Crystal, Symmetry, Method, Result, lab value
W2C, Pbcn, DFT-r2SCAN, crystallographic density D_x 16.89 g/cm3; energy relative to competing phases 110 meV atom⁻¹; cohesion energy 7.86 eV atom⁻¹; electronic density of states at the Fermi level N(E_F) 0.45 per eV per atom, W2C (hexagonal): cohesive energy 8.44 eV per atom (atomization energy from thermochemical data at 298 K); W2C (phase not stated): density 17.2 g/cm³ (298 K)
LiTaO3, Pnma, DFT-HSE06, calculated energy band gap 4.27 eV, LiTaO3 (R3c): band gap 4.7 eV